a free-standing (-111) film of 5 cation layers cut from monoclinic (P21/c) Hf0.5Zr0.5O2 (Hf and Zr in alternate planes, bare) was studied in one-shot HSE06 on r2SCAN+rVV10 orbitals and geometries (remark: not checked against measurements; the k-mesh can miss a band edge), where its IP (average of both sides) equals 7.58 eV, its χ (mean of both faces) equals 2.40 eV and its calculated electronic band gap (counting any surface states) equals 5.18 eV.
Within one-shot HSE06 on r2SCAN+rVV10 orbitals and geometries, an unsupported (101) nanosheet comprising 8 cationic layers of orthorhombic Pca21-ZrO2 (polar axis c, with 1 × (O replaced by 2 Cl) on each face per 37 Å² cell, faces named by its polarization as cut) (remark: not checked against measurements; the film left that phase as it relaxed, and what it became depends on the search; the k-mesh can miss a band edge) is found to have an ionisation energy of the positively polarised face of 9.01 eV, an IE of the P⁻ face of 9.01 eV, a χ (P⁺ surface) of 3.93 eV, a χ (P⁻ surface) of 3.93 eV and a calculated electronic band gap (counting any surface states) of 5.08 eV.
Within HSE06 on r2SCAN+rVV10 geometries, an unsupported (100) nanosheet comprising 6 cationic layers of orthorhombic Pca21-HfO2 (polar axis c, with 1 × (3 O replaced by 2 N) on each face per 25 Å² cell) (remark: this method missed its lab check; the k-mesh can miss a band edge) is found to have an ionization energy (IE) from the bulk VBM to the mean vacuum level of the two faces of 8.59 eV.